First-principles data

Co₂Pd₃Si₁₀ [I4/mmm, No. 139], (001) in-plane biaxial strain of -1.6% by DFT (PBEsol) -> ε_⊥ (normal to the (001) plane) 2.467 %
GeWO₅ [Pmma, No. 51] by CHGNet 0.3.0 (machine-learned potential) -> K_0 211 GPa
Sn₂Ge₂SeS₂Te [Pm, No. 6], Pm site ordering, fraction of unlike pairs = 67% by DFT (PBE) -> calculated band gap E_g 0.33 eV
MnZn₃ [P4/mmm, No. 123], +1.6% (001) biaxial strain, out-of-plane dimension fixed by DFT (PBEsol) -> mean density of states in a window of roughly ±0.4 eV centred on E_F 0.418 states/eV per atom, largest local magnetic moment (spin contribution) 2.703 Bohr magnetons, E_strained − E_unstrained 3.814 meV/atom, ⟨σ_∥⟩ (tension positive) 3.525 GPa; vs experiment: unstrained MnZn3 (α): ordered moment = 2.5 μB (for Mn, neutron diffraction)